DFT results

Q: What does LDA against the same mixture relaxed again give for In5Pb2Te2 [P4/nmm, tetragonal] (compare: mixture)?
A: The LDA decomposition energy (compound minus competing-phase mixture) is 33 meV atom⁻¹.